Simulation summary

Formula & Symmetry & System & Theory & Calculated bandgap [eV] \\
\hline
Ga5BN4Sb2 & P3m1 & - & LDA & 0.00 \\
Ni6PtFe & Pmm2, orthorhombic & -1.5% biaxial strain in the (001) plane & LDA (VWN) & 0.00 \\